| Crystal | Symmetry | Method | Result | expt. |
|---|---|---|---|---|
| LaNi2Zn | R-3m, No. 166 | r2SCAN | optical dielectric constant (real part, 633 nm) -2.1; ε″(633 nm) 20 | - |
| Cs2LiGaAs2 | Ibam, No. 72 | r2SCAN+rVV10 shifted to the HSE06 gap | long-wavelength refractive index 2.69; optical permittivity ε_opt 7.26; refractive index n (λ = 589 nm) 3.19; static electronic birefringence 0.213; birefringence (λ = 589 nm) 0.467; direct absorption onset at α = 1 μm⁻¹ 2.09 eV | - |
| SrIrIn5 | P4/mmm, No. 123 | r2SCAN | density of electronic states at εF 0.30 per eV per atom | - |
| Cu5PS4Cl2 | Amm2 | r2SCAN | mean Cu Bader volume 13.1 Å^3; mean P Bader volume 11.3 Å^3; mean S Bader volume 20.3 Å^3; mean Cl Bader volume 23.3 Å^3 | - |
| KHgI3·H2O | Pna21, No. 33 | r2SCAN+rVV10 | size of the O NMR quadrupolar coupling CQ 9.30 MHz; highest O NQR frequency 2.54 MHz | - |
| RbCeCdSe3 | Cmcm, No. 63 | r2SCAN+rVV10 | cell volume per atom 31.1 Å^3/atom | - |
| SrMnTi(PO4)3 | Cc, No. 9 | r2SCAN+U | electron density-of-states effective mass 1.4 m_e; conduction band effective density of states Nc at 300 K 4.4e+19 per cm³; energy distance to the next-lowest conduction band with the same spin orientation 0.49 eV; ΔE from CBM to opposite-spin CBM 0.98 eV; effective hole mass 2.2 m_e; hole DOS mass mdh 1.5 m_e | - |
| Hf2CuZn16 | R3m, No. 160 | r2SCAN | optical reflectivity R at 450 nm 56 %; optical reflectivity R at 550 nm 56 %; optical reflectivity R at 633 nm 56 %; optical reflectivity R at 650 nm 55 % | - |
| Sr2Au2Bi | Immm, No. 71 | r2SCAN+rVV10 | density of electronic states at εF 0.38 per eV per atom | - |
| YMn2PN | Cmcm, No. 63 | r2SCAN | mean Bader effective charge QB of Y 1.88 e; mean Bader effective charge QB of Mn 0.70 e; mean Bader effective charge QB of P -1.51 e; mean Bader effective charge QB of N -1.77 e | - |
| MnSn3 | P-1, No. 2 | r2SCAN | electric field gradient (EFG) Vzz at manganese nuclei -0.97 ×10²¹ V/m²; Mn-site field-gradient asymmetry parameter 0.56; size of the Mn NMR quadrupolar coupling CQ 7.76 MHz; highest Mn NQR frequency 2.21 MHz | - |
| Ba2MoN3 | P-1, No. 2 | r2SCAN | average electron effective mass 0.77 m_e | - |
| SmPd2Ge | Pnma, No. 62 | r2SCAN | cell volume per atom 18.7 Å^3/atom | - |
| talc-1A (Mg3Si4O10(OH)2) | - | r2SCAN+rVV10 | bulk modulus B0 58 GPa | bulk modulus = 35.5 GPa (talc, isothermal, Birch-Murnaghan fit, in situ P-V-T diffraction) |
| CaNiGe3 | Cmmm, No. 65 | r2SCAN | mean Bader effective charge QB of Ca 1.39 e; mean Bader effective charge QB of Ni -0.47 e; mean Bader effective charge QB of Ge -0.31 e | - |
| Cs3Pb2CuF9 | C2/m, No. 12 | r2SCAN shifted to the HSE06 gap | long-wavelength refractive index 1.63; optical permittivity ε_opt 2.65; refractive index n (λ = 589 nm) 1.65; static electronic birefringence 0.013; birefringence (λ = 589 nm) 0.017; Abbe's number 42 | - |